Computed values

crystal	space group	functional	result
YRhBN	P4/nmm	r²SCAN	ε2 at 3 eV excluding the intraband (Drude) term 10; ε2 at 5 eV excluding the intraband (Drude) term 6.6
rhombohedral PaHTeBr	R3m	r²SCAN+rVV10	average Bader volume of Pa 20.2 Å3; average Bader volume of H 6.9 Å3; average Bader volume of Te 39.3 Å3; average Bader volume of Br 33.1 Å3
rhombohedral Hf3Fe8In	R3m	r²SCAN	net magnetization 1.30 Bohr magnetons per atom
orthorhombic Y4Ni3Au	Pmm2	r²SCAN	PDOS(EF) of yttrium 4d orbitals per eV per atom of Y 0.80; PDOS(EF) of nickel 3d orbitals per eV per atom of Ni 0.32; PDOS(EF) of gold 5d orbitals per eV per atom of Au 0.055